Q: What does harmonic transition-state theory on r2SCAN+rVV10//rev-vdW-DF2 give for the loss of one O atom from adsorbed HCOOH to the Mo(110) surface, leaving CHOH* and O*, at an oxygen precoverage of 10.7 atoms per nm² (A = 1.12 nm²) (remark: the same calculation in rev-vdW-DF2 missed its lab check on clean surfaces' barriers; the layer has a lower arrangement that the search missed; the barrier may be far too high, as the path may not begin at the reactant's lowest pose; counts from the reactant's rearranged layer; the top may be too high, as its layer is in a higher form than the reactant's)?
A: The log10 k<sub>b</sub> (s⁻¹ per site, unit coverages) at 300 °C is -8.2.